Within LDA against the same mixture, KRhP [P4/nmm, tetragonal] (compare: mixture) is found to have a LDA energy relative to the mixture of competing phases of -26 meV per atom.

AgCdInS₃ [P1, triclinic] (compare: mixture) was studied in LDA against the same mixture, where its LDA energy relative to the mixture of competing phases equals 11 meV per atom.

Within LDA against the same mixture, Re₃As₇ [Im3̄m, cubic] (compare: mixture) is found to have a LDA energy relative to the mixture of competing phases of -39 meV per atom.

SrYS₂ [R3̄m, rhombohedral] (compare: mixture) was studied in LDA against the same mixture, where its LDA energy relative to the mixture of competing phases equals 14 meV per atom.

Within LDA against the same mixture, K₄PbF₆ [R3̄c, rhombohedral] (compare: mixture) is found to have a LDA energy relative to the mixture of competing phases of 63 meV per atom.

Within LDA against the same mixture, Nd₃CuAl₅ [P2/m, monoclinic] (compare: mixture) is found to have a LDA energy relative to the mixture of competing phases of 42 meV per atom.

Bi₂GeTe₄ [R3̄m, rhombohedral] (compare: mixture) was studied in LDA against the same mixture, where its LDA energy relative to the mixture of competing phases equals -14 meV per atom.

Ir₂Si [Pnma, orthorhombic] (compare: mixture) was studied in LDA against the same mixture, where its LDA energy relative to the mixture of competing phases equals 37 meV per atom.

Within LDA against the same mixture, Ba₂Pd₂In [C2/c, monoclinic] (compare: mixture) is found to have a LDA energy relative to the mixture of competing phases of -23 meV per atom.

Within LDA against the same mixture, potassium dihydrogen vanadate [Fdd2, orthorhombic] (compare: mixture) is found to have a LDA energy relative to the mixture of competing phases of 19 meV per atom.

Within LDA against the same mixture, PrNiH₃ [Cmcm, orthorhombic] (compare: mixture) is found to have a LDA energy relative to the mixture of competing phases of 69 meV per atom.

Within LDA against the same mixture, Dy5Pd2Bi [I4/mcm] (compare: mixture) is found to have a LDA energy relative to the mixture of competing phases of 6 meV per atom.

LaCo₄B₄ [P4₂/n, tetragonal] (compare: mixture) was studied in LDA against the same mixture, where its LDA energy relative to the mixture of competing phases equals -131 meV per atom.